Calculations on a free-standing 2D crystal of palladium ditelluride (PdTe2) with optB88-vdW (remark: without LO-TO splitting) yield a highest phonon wavenumber at q = 0 (without LO–TO splitting) of 208 1/cm.
Calculations on ferroelectric lithium niobate (#161) (ε_biax = +1.5% in the (0001) plane) with SCAN (remark: doubtful) yield an electron effective mass of 1.16 m₀.
With PBE, we obtain for orthorhombic IrSnO4 (#65) (ε_biax = +1% in the (100) plane) a lattice constant a of 6.615 Å, a lattice constant b of 6.729 Å, a c-axis lattice parameter of 3.263 Å, a mass per unit volume of 8.572 g/cc, a mean distance to the closest neighbouring atom of 2.031 Å and a minimum first-shell distance around Ir of 2.008 Å.
Calculations on tetragonal TiTaO4 (#113) (ε_biax = -2.25% in the (001) plane) with r2SCAN yield a total magnetic moment per atom of 0.17 μ_B/atom.
Calculations on trigonal C3Si (#156) with SevenNet-l3i5 (machine-learned potential) yield a cell volume per atom of 8.0 Å3/atom.
With PBE, we obtain for fluorite-type chromium dihydride (remark: not the ground state) a formation energy of 0.07 eV/atom.
Calculations on rhombohedral ScInN2 (#166) with r2SCAN yield a hole effective mass mh* harmonically averaged over directions of 0.424 m₀.
With r2SCAN, we obtain for AgAsO3 (R3m) an electron effective mass of 0.33 m₀.
Calculations on monoclinic ZrWO4 (#13) with CHGNet 0.3.0 (machine-learned potential) yield a Hill-averaged shear modulus GH of 24.40 GPa, a VRH-averaged elastic modulus E of 69.02 GPa, a Hill-averaged Poisson ratio of 0.414, a longitudinal acoustic velocity (polycrystalline average) of 5.069 km/s, a transverse sound velocity vt of the polycrystalline aggregate of 1.937 km/s and a Debye temperature from elastic constants of 268.7 K.
Calculations on monoclinic Li2HfWO6 (#5) with HSE06@PBE yield a theoretical smallest valence-to-conduction band gap at the same k-point of 5.318 eV.
Calculations on trigonal SnSi2Ge3 (#156) (at p = 1 GPa) with LDA (VWN) yield a density of states N(E) averaged over approximately EF ± 0.2 eV of 0.062 states/eV per atom.
Calculations on berlinite (AlPO4) (P3121) (-1.6% biaxial strain in the (11-20) plane) with MACE-MPA-0 (machine-learned potential) yield an elastic strain energy of 1.597 meV/atom and a mean in-plane normal stress in the tension-positive convention of -1.157 GPa.
With PBE, we obtain for rhombohedral Mg3ScGaO6 (#160) an electron effective mass of 0.48 m₀.
With PBE, we obtain for LiBaAs (P-6m2) (remark: without LO-TO splitting) a highest phonon wavenumber at q = 0 (without LO–TO splitting) of 339 1/cm.
With PBE, we obtain for rhombohedral IrCo3Si4 (#146) (under uniaxial strain of +1% in the [0001] direction) an average transverse strain of -0.308 %.
Calculations on tetragonal IrCo2Cu2Al10 (#99) (under biaxial strain of +3% in the (001) plane, other dimensions fixed) with rSCAN yield a density of states N(E) averaged over approximately EF ± 0.4 eV of 0.417 states/eV per atom.
Calculations on cubic ZnTiPt2 (#225) with PBE yield a cell volume per atom of 15.3 Å3/atom.
With PBE, we obtain for monoclinic ZrMo3N4 (#10) a cell volume per atom of 10.6 Å3/atom.
With PET-OMat-S+D3(BJ) (machine-learned potential), we obtain for monoclinic MgZnBi4O12 (#6) (ε_biax = +1.6% in the (001) plane) an elastic strain energy of 4.211 meV/atom and a mean in-plane normal stress in the tension-positive convention of 2.954 GPa.
With PW91, we obtain for CuPt-ordered In2PAs (#160) (ε_biax = -1.5% in the (0001) plane) a lowest optical-branch frequency at the BZ center (negative for an imaginary mode) of 47.31 1/cm.
Calculations on orthorhombic lithium tellurite (Li2TeO3) (#35) with PBE+D4 yield an electron effective mass of 0.86 m₀.
With HSE06@PBE, we obtain for anatase-type tin dioxide (under uniaxial strain of -3% in the [110] direction) a theoretical smallest valence-to-conduction band gap at the same k-point of 3.576 eV. In experiments on unstrained SnO2 (rutile, P42/mnm), the band gap is 3.7 eV.
Calculations on cubic Mo3Co (#223) with vdW-DF-C09 (remark: doubtful: it includes the strain energy of another functional's geometry) yield a formation energy of 0.07 eV/atom.
With PBE+U, we obtain for rhombohedral La2TiBiO6 (#146) (at p = 2 GPa) a total magnetic moment per atom of 0.10 μ_B/atom.
Calculations on tetragonal HfZrS4 (#115) with r2SCAN yield a formation energy of -1.56 eV/atom.
Calculations on trigonal TiPtSSe3 (#156) with PBE (remark: doubtful: it includes the strain energy of another functional's geometry) yield a formation energy of -0.77 eV/atom.
Calculations on monoclinic AlInN2 (#8) (ε_biax = -0.75% in the (001) plane) with PBEsol yield a cell volume per atom of 12.7 Å3/atom.
Calculations on K3BaSe2I (P4/mmm) with SCAN (remark: doubtful: it includes the strain energy of another functional's geometry) yield a formation energy of -1.56 eV/atom.
With PBE+rVV10L, we obtain for orthorhombic VNbO4 (#65) (ε_biax = +3% in the (010) plane) a density of states N(E) averaged over approximately EF ± 0.2 eV of 0.581 states/eV per atom, a DOS spin polarization near EF of 86.56 % and a maximum site-projected spin moment of 1.581 μ_B.
Calculations on Be2ScN2Cl (P-6m2) with SevenNet-l3i5+D3(BJ) (machine-learned potential) yield a cell volume per atom of 10.1 Å3/atom.
With MACE-MPA-0 (machine-learned potential), we obtain for Zn3Al2SnO8 (Cm) a formation energy of -2.16 eV/atom.
With r2SCAN, we obtain for tetragonal RuNiGe2 (#123) (+1.8% shear deformation between [110] and [001]) a density of states N(E) averaged over approximately EF ± 0.2 eV of 0.465 states/eV per atom, a mean Fermi velocity ⟨vF⟩ of 4.527 10⁵ m/s, an elastic strain energy of 0.405 meV/atom and a tangential stress of 0.560 GPa.